TaRu₈ (space group I4/mmm, No. 139), uniaxial strain ε = -0.5% along [001] by PET-OMat-S (machine-learned potential) => average volume per atom 14.3 Å³/atom